First-principles data

Formula  Case  Method  Remark  Standard Gibbs free energy change at 25 °C [kJ mol⁻¹]
the aqueous conversion of [RuF6(H2O)] (pentagonal bipyramidal, triplet) to [RuF6] (octahedral, triplet)  balanced by liquid water  ωB97M-V/SMD//B3LYP-D4 with no outer waters  not checked against measurements  20.5
aqueous conversion of [Ti(C6H4O2)2(H2O)2] (octahedral, singlet, ligand bound by 4 phenolic O) to [Ti(C6H4O2)(C6H5O2)(OH)(H2O)2] (octahedral, singlet, ligand bound by 3 phenolic O, protonated at phenolic O)  balanced by liquid water; ligand, in any protonation state: catecholate  ωB97M-V/SMD//B3LYP-D4 with 12 explicit outer waters and a learned potential's vibrations  not checked against measurements; unsure by about 10 kJ/mol  33.0